r2SCAN+rVV10 gives 6-atom Zn cluster on the Ru(0001) surface (lowest flat-lying form) a shortest Zn-Zn bond length in the cluster of 2.64 Å, a d$_{min}$(Ru_surf) of 2.56 Å, a net atomic charge summed over the cluster, Bader method of 0.78 e, a net spin magnetization of the cluster by Hirshfeld partitioning of 0.0 μ_B and an E$_{adh}$ (vs. isolated cluster at its as-adsorbed geometry, positive if bound) of 11.76 eV.